[PBE] orthorhombic lutetium scandium indium nitride LuScInN3 (space group Imm2, orthorhombic): hole mass (harmonic mean over directions) = 0.612 m_e
[revPBE] LaCuHf2O6 (space group P4/mmm) (remark: doubtful): hole mass (harmonic mean over directions) = 3.545 m_e
[r2SCAN] rhombohedral scandium oxide (space group R3m, rhombohedral), uniaxially strained by +2.4% along [11-20]: hole mass (harmonic mean over directions) = 1.013 m_e
[PBE] β-magnesium arsenide (space group P-3m1, trigonal), (10-10)-plane biaxial strain: -1%: hole mass (harmonic mean over directions) = 0.176 m_e
[r2SCAN] monoclinic yttrium scandium aluminum nitride Y2ScAlN4 (space group Cm, monoclinic): hole mass (harmonic mean over directions) = 0.648 m_e
[PBEsol] Pb3HfZr2O9 (space group P3m1): hole mass (harmonic mean over directions) = 0.847 m_e, shear modulus (Hill average) = 58.49 GPa, Young's modulus (Hill average) = 153.4 GPa, elastic constant C11 = 242.4 GPa, elastic constant C12 = 106.3 GPa
[PBEsol] tetragonal barium zirconium titanium oxide Ba3ZrTi2O9 (space group P4/mmm, tetragonal), (100)-plane biaxial strain: +1.5% (remark: doubtful): hole mass (harmonic mean over directions) = 1.260 m_e, energy relative to the unstrained cell = 6.366 meV/atom
[PBEsol] GaInO3 (space group R32), +0.75% uniaxial strain along [0001] (remark: doubtful): hole mass (harmonic mean over directions) = 2.400 m_e
[LDA] orthorhombic hafnium molybdenum oxide HfMoO5 (space group Pmn2_1, orthorhombic) (remark: doubtful): hole mass (harmonic mean over directions) = 5.021 m_e
[PBEsol] Ga2Al3As5 (space group R3m): hole mass (harmonic mean over directions) = 0.155 m_e, shear modulus (Hill average) = 40.93 GPa, Young's modulus (Hill average) = 103.0 GPa, elastic constant C11 = 133.6 GPa, elastic constant C12 = 44.14 GPa
[LDA] zinc-blende aluminum phosphide, (001)-plane biaxial strain: +0.8%: hole mass (harmonic mean over directions) = 0.393 m_e
[optB86b-vdW] orthorhombic GeSi7 (space group Amm2, orthorhombic), (100)-plane biaxial strain: +1%: hole mass (harmonic mean over directions) = 0.196 m_e
[PBEsol] sinoite (disilicon dinitride oxide): hole mass (harmonic mean over directions) = 2.354 m_e
[LDA] orthorhombic molybdenum tungsten telluride Mo3WTe8 (space group Imm2, orthorhombic): hole mass (harmonic mean over directions) = 1.390 m_e
[PBEsol] rhombohedral cadmium zinc sulfide CdZn4S5 (space group R3m, rhombohedral), +2.4% biaxial strain in (10-10), no Poisson relaxation: hole mass (harmonic mean over directions) = 0.493 m_e, energy relative to the unstrained cell = 11.11 meV/atom, mean in-plane stress, positive in tension = 3.753 GPa
[PBE] KCuAgI3 (space group Pmm2): hole mass (harmonic mean over directions) = 1.472 m_e
[optB88-vdW] hexagonal aluminum tantalum carbide AlTaC2 (space group P6_3mc, hexagonal) (remark: doubtful): hole mass (harmonic mean over directions) = 1.255 m_e
[LDA] cubic La2GaBO6 (space group Fm-3m, cubic) (remark: doubtful): hole mass (harmonic mean over directions) = 0.970 m_e
[LDA] Sc2BN3 (space group P63mc): hole mass (harmonic mean over directions) = 2.527 m_e
[MS2] delafossite LuAgO2 (space group R-3m, rhombohedral) (remark: doubtful): hole mass (harmonic mean over directions) = 0.677 m_e
[AM05] VFeP (space group F-43m) (remark: doubtful: the gap is so narrow that the bands may be inverted): hole mass (harmonic mean over directions) = 0.988 m_e
[PBEsol] rhombohedral bismuth iron aluminum oxide Bi2FeAlO6 (space group R3, rhombohedral), +3% biaxial strain in (0001), no Poisson relaxation (remark: not the ground state; doubtful): hole mass (harmonic mean over directions) = 4.706 m_e
[PBEsol] orthorhombic InAl2SbAs2 (space group Imm2, orthorhombic): hole mass (harmonic mean over directions) = 0.114 m_e
[PBEsol] monoclinic lanthanum copper sulfide LaCuS2 (space group P2_1/c, monoclinic), uniaxially strained by -2% along [010]: hole mass (harmonic mean over directions) = 0.458 m_e, energy relative to the unstrained cell = 2.952 meV/atom, uniaxial stress, positive in tension = -2.319 GPa